{"compound": "H in Rh doped with 1000 ppm Ti under +1.5 GPa at T = 136 °C", "method": "PBE with harmonic transition-state theory and trapping", "remark": "positive pressure is hydrostatic tension", "apparent diffusivity (log10 of the value in m²/s)": -12.14, "log₁₀ Φ (Φ in mol·m⁻¹·s⁻¹·Pa^−0.5)": -14.89}
{"compound": "claudetite II (diarsenic trioxide)", "method": "r²SCAN", "net magnetic moment μ [μB per atom]": 0.00}
{"compound": "Ra₂BaTiO₅ (radium barium titanium oxide)", "space_group": "Ima2", "method": "r²SCAN", "computed band gap [eV]": 3.22}
{"compound": "Hf₂CuSb₃ (hafnium copper antimonide)", "space_group": "P4̄m2", "method": "r2SCAN+rVV10", "net magnetic moment μ [μB per atom]": 0.00}